Formula, Symmetry, Case, Method, DOS near E_F (about ±0.4 eV) [states/eV per atom]
Sn4TaS10, P-3m1, +1.6% uniaxial strain along [1-100], DFT (r2SCAN), 0.167